Simulation summary

cubic W2MoRu (space group Fm-3m), using the Nb2MoRu cell parameters / mBEEF / N(E) within ~0.2 eV of E_F: 1.134 states/eV per atom / average Fermi velocity: 3.901 10⁵ m/s
tetragonal Ca2OPo (space group P4/nmm) / PET-MAD-S 1.6 (machine-learned potential) / G_H: 25.58 GPa / Young's modulus (Voigt–Reuss–Hill average): 66.31 GPa / elastic modulus C11: 91.88 GPa / elastic modulus C12: 69.15 GPa / elastic modulus C13: 21.14 GPa / elastic modulus C33: 90.26 GPa
rhombohedral MnPtBr6 (space group R-3) / r2SCAN (remark: not the ground state) / formation enthalpy: -0.75 eV per atom
monoclinic BF2 (space group P2_1/c), at 2 GPa / r2SCAN+D3(BJ) / longest F–X distance (X = first-shell neighbor): 1.327 Å / relative volume change: -10.95 %